Computed values

an extra Ar atom in amorphous TaN (mean over cells) was studied in r2SCAN (remark: not checked against measurements; a saddle's energy may be too low, if the glass itself settled; leaves out a cell with no converged saddle; a learned potential made the glass), where its zero-point correction to the activation energy of permeation (from Ar gas) equals 0.04 eV and its zero-point vibrational correction to Ea for diffusion equals 0.00 eV.